First-principles data

[r²SCAN+D3(BJ)] hexagonal niobium ditelluride (NbTe₂) (P6₃/mmc, hexagonal), atomically thin sheet, 1-layer-thick film: formation energy from the elements = -0.39 eV atom⁻¹
[TM] triclinic ZrS₂IBr (P1̄, triclinic), atomically thin sheet, 1-layer-thick film (remark: doubtful: it includes the strain energy of another functional's geometry): formation energy from the elements = -1.27 eV atom⁻¹
[PBEsol] monoclinic Ag₂In₂Te₃Se (C2, monoclinic): formation energy from the elements = -0.25 eV atom⁻¹
[LDA] MoCrAs2P2 (Cm) (remark: doubtful: it includes the strain energy of another functional's geometry): formation energy from the elements = -0.39 eV atom⁻¹
[MACE-MPA-0 (machine-learned potential)] monoclinic SrPbCu₄O₆ (C2/m, monoclinic): formation energy from the elements = -1.13 eV atom⁻¹
[r2SCAN] tetragonal ZrTiPd₂ (P4/mmm, tetragonal): formation energy from the elements = -0.58 eV atom⁻¹
[rev-vdW-DF2] rhombohedral TaNb₄Ti₂C₇ (R3̄m, rhombohedral): formation energy from the elements = -0.76 eV atom⁻¹
[r2SCAN] TiIrSi (Pnma): formation energy from the elements = -1.07 eV atom⁻¹